Calculated properties

InAu₃O₂ (space group Pmma, no. 51)
functional: rev-vdW-DF2
density of states within about 0.4 eV of the Fermi energy: 0.195 states/eV per atom